[r2SCAN] FeRhIrGa (F-43m): Im ε_inter at ħω = 0.5 eV = 21, Im ε_inter at ħω = 0.75 eV = 15, Im ε_inter at ħω = 1 eV = 14, Im ε_inter at ħω = 1.25 eV = 15, Im ε_inter at ħω = 1.5 eV = 17, Im ε_inter at ħω = 2 eV = 26
[r2SCAN] tetragonal Nb4MoGe3 (I4/mcm, No. 140): Im ε_inter at ħω = 3 eV = 19, Im ε_inter at ħω = 5 eV = 12